SrTi2Bi2O (P4/mmm)
functional: PBEsol
calculated E_g: 0.00 eV

DyInO3 (Pnma)
functional: HSE06
remark: 4f levels left out
calculated E_g: 4.25 eV